Calculated properties

compound & system & method & remark & ZPE(TS) − ZPE(adsorbed state) [eV] & zero-point energy correction to the transition-state energy relative to the separated reactants [eV] & zero-point correction to the co-adsorption energy of both molecules before reaction [eV] & ZPE correction to the reaction energy, separated reactants → separated products [eV] \\
\hline
α-cristobalite SiO2(101) with 4.9 single silanols per nm² & reaction O-V(NMe2)3* + H2O + H2O → O-V(NMe2)2(OH)* + HNMe2 + H2O (co-reactant's ligand exchange; following O-H* + V(NMe2)4 → O-V(NMe2)3* + HNMe2; the grafted V is bonded to one O of the surface), 1.63 nm² cell & r2SCAN+rVV10 & the reference surface isn't in its lowest form; the reference surface relaxed to a lower form & -0.05 & 0.11 & 0.16 & 0.05 \\